Calculations on an O atom (bonded to 4 Zn; 2.66 Å from the defect) at an O vacancy holding one H (charge -1; as H on metal; the missing O was bonded to 1 In and 2 Zn; nearest metals Zn at 1.7 Å, In at 1.9 Å, Zn at 2.0 Å, Zn at 3.1 Å and Zn at 3.4 Å) in amorphous indium zinc oxide with an atomic In:Zn ratio of 1:1 with DFT-r2SCAN (remark: such values missed their lab check; a learned potential made the glass; it may ionize in a larger cell; metals trap two of the electrons, and in HSE06 such forms are almost never as stable as charge +1) yield a ¹⁷O QCC (C_Q) of 2.48 MHz and an electric-field-gradient (EFG) asymmetry η of 0.45. With LAK on r2SCAN geometries, we obtain for an O atom (bonded to 3 In; 2.79 Å from the defect) at two interstitial H from a split H2 (charge 0; as one H on metal and a hydroxyl; the metals nearest to either H are Zn at 1.7 Å, Zn at 2.0 Å, In at 2.5 Å, In at 2.6 Å and In at 2.6 Å) in amorphous In-Ga-Zn-O (In:Ga:Zn = 5:1:3) (remark: such values missed their lab check; a learned potential made the glass) a ¹⁷O QCC (C_Q) of 4.72 MHz. With DFT-r2SCAN, we obtain for an O atom (bonded to 1 In and 2 Zn; to 2 In and 2 Zn without the defect; 3.22 Å from the defect) at interstitial H (charge -1; as a hydroxyl; nearest metals Zn at 2.4 Å, Zn at 2.5 Å, In at 2.7 Å, In at 2.8 Å and In at 3.0 Å) in amorphous indium zinc oxide with an atomic In:Zn ratio of 2:1 (remark: such values missed their lab check; a learned potential made the glass; metals trap two of the electrons, and in HSE06 such forms are almost never as stable as charge +1; includes a lasting rearrangement of the glass; the sign means little, as η is near 1) a ¹⁷O QCC (C_Q) of 1.72 MHz and an electric-field-gradient (EFG) asymmetry η of 0.94. With DFT-r2SCAN, we obtain for an O atom (bonded to 3 Ga; 3.46 Å from the defect) at an O vacancy (charge 0; the missing O was bonded to 2 Ga and 1 Zn; nearest metals Zn at 1.3 Å, Ga at 1.6 Å, Ga at 2.8 Å, Ga at 3.2 Å and Ga at 3.5 Å) in amorphous gallium zinc oxide with an atomic Ga:Zn ratio of 2:1 (remark: such values missed their lab check; a learned potential made the glass; includes a lasting rearrangement of the glass) a ¹⁷O QCC (C_Q) of 6.07 MHz and an electric-field-gradient (EFG) asymmetry η of 0.23. With DFT-r2SCAN, we obtain for an O atom (bonded to 2 In and 1 Ga; 3.08 Å from the defect) at an O vacancy (charge +2; the missing O was bonded to 2 In and 2 Ga; nearest metals Ga at 2.3 Å, In at 2.4 Å, Ga at 2.4 Å, In at 2.4 Å and Ga at 3.3 Å) in amorphous indium gallium oxide with an atomic In:Ga ratio of 1:2 (remark: such values missed their lab check; a learned potential made the glass) a ¹⁷O QCC (C_Q) of 5.21 MHz and an electric-field-gradient (EFG) asymmetry η of 0.22. Calculations on an O atom (bonded to 2 Ga and 1 Zn at 1.83 to 2.01 Å) in amorphous In-Ga-Zn-O (In:Ga:Zn = 1:3:2) (no defects, quench #6) with DFT-r2SCAN (remark: such values missed their lab check; a learned potential made the glass) yield a ¹⁷O QCC (C_Q) of -3.73 MHz and an electric-field-gradient (EFG) asymmetry η of 0.72. Calculations on an O atom (bonded to 3 Ga; 3.19 Å from the defect) at an O vacancy (charge 0; the missing O was bonded to 2 Ga and 1 Zn; nearest metals Ga at 1.6 Å, Ga at 1.7 Å, Zn at 2.6 Å, Ga at 3.0 Å and Ga at 3.3 Å) in amorphous Ga-Zn oxide (Ga:Zn = 5:1) with LAK on r2SCAN geometries (remark: such values missed their lab check; a learned potential made the glass) yield a ¹⁷O QCC (C_Q) of 5.27 MHz. Calculations on an O atom (bonded to 4 In at 2.09 to 2.38 Å) in amorphous In-Zn oxide (In:Zn = 5:1) (defect-free, quenched sample 5) with HSE06 on r2SCAN geometries (remark: such values missed their lab check; a learned potential made the glass) yield a ¹⁷O QCC (C_Q) of 3.46 MHz. With LAK on r2SCAN geometries, we obtain for an O atom (bonded to 2 Ga and 1 Zn; 2.75 Å from the defect) at interstitial H (charge +1; as a hydroxyl; nearest metals Zn at 2.3 Å, Ga at 2.6 Å, Ga at 2.6 Å, Zn at 2.6 Å and Zn at 2.7 Å) in amorphous gallium zinc oxide with an atomic Ga:Zn ratio of 1:1 (remark: such values missed their lab check; a learned potential made the glass) a ¹⁷O QCC (C_Q) of 3.53 MHz. With DFT-r2SCAN, we obtain for an O atom (bonded to 2 Ga and 2 Zn at 1.87 to 2.50 Å) in amorphous In-Ga-Zn-O (In:Ga:Zn = 1:4:1) (no defects, quench #7) (remark: such values missed their lab check; a learned potential made the glass) a ¹⁷O QCC (C_Q) of 4.45 MHz and an electric-field-gradient (EFG) asymmetry η of 0.42. Calculations on an O atom (bonded to 1 In and 2 Ga; to 1 In and 3 Ga without the defect; 3.58 Å from the defect) at interstitial H (charge +1; as a hydroxyl; nearest metals Ga at 2.3 Å, Ga at 2.5 Å, In at 2.7 Å, In at 2.8 Å and Ga at 3.3 Å) in amorphous indium gallium oxide with an atomic In:Ga ratio of 1:1 with LAK on r2SCAN geometries (remark: such values missed their lab check; a learned potential made the glass; includes a lasting rearrangement of the glass) yield a ¹⁷O QCC (C_Q) of 4.86 MHz. Calculations on an O atom (bonded to 1 In, 1 Ga and 1 Zn at 1.86 to 2.09 Å) in amorphous In-Ga-Zn-O (In:Ga:Zn = 1:1:4) (no defects, quench #5) with DFT-r2SCAN (remark: such values missed their lab check; a learned potential made the glass) yield a ¹⁷O QCC (C_Q) of 3.62 MHz and an electric-field-gradient (EFG) asymmetry η of 0.42. Calculations on an O atom (bonded to 1 In and 1 Ga; to 2 In and 1 Ga without the defect; 3.92 Å from the defect) at interstitial H (charge -1; as a hydroxyl; nearest metals In at 2.6 Å, In at 2.7 Å, In at 2.7 Å, In at 3.0 Å and In at 3.1 Å) in amorphous In-Ga-Zn-O (In:Ga:Zn = 4:1:1) with LAK on r2SCAN geometries (remark: such values missed their lab check; a learned potential made the glass; it may ionize in a larger cell; metals trap two of the electrons, and in HSE06 such forms are almost never as stable as charge +1) yield a ¹⁷O QCC (C_Q) of -4.33 MHz. Calculations on an O atom (bonded to 2 In and 2 Zn; 2.77 Å from the defect) at an O vacancy (charge +2; the missing O was bonded to 2 In, 1 Ga and 1 Zn; nearest metals In at 2.3 Å, Zn at 2.5 Å, Ga at 2.8 Å, In at 2.8 Å and Ga at 3.0 Å) in amorphous In-Ga-Zn oxide (In:Ga:Zn = 1:1:2) with LAK on r2SCAN geometries (remark: such values missed their lab check; a learned potential made the glass) yield a ¹⁷O QCC (C_Q) of 1.57 MHz. Calculations on an O atom (bonded to 1 In, 1 Ga and 2 Zn; 2.75 Å from the defect) at an O vacancy with one H 2.1 Å away (charge -1; as H on metal; the missing O was bonded to 1 Ga and 2 Zn; the metals nearest to the vacant site are Zn at 1.4 Å, Ga at 1.6 Å, Zn at 2.8 Å, Zn at 3.4 Å and Zn at 3.6 Å) in InGaZnO₄ in the amorphous phase with LAK on r2SCAN geometries (remark: such values missed their lab check; a learned potential made the glass; metals trap two of the electrons, and in HSE06 such forms are almost never as stable as charge +1) yield a ¹⁷O QCC (C_Q) of -2.18 MHz. Calculations on an O atom (bonded to 2 In and 2 Ga at 2.04 to 2.23 Å) in amorphous In-Ga-Zn-O (In:Ga:Zn = 3:2:1) (no defects, quench #7) with DFT-r2SCAN (remark: such values missed their lab check; a learned potential made the glass) yield a ¹⁷O QCC (C_Q) of -2.23 MHz and an electric-field-gradient (EFG) asymmetry η of 0.52.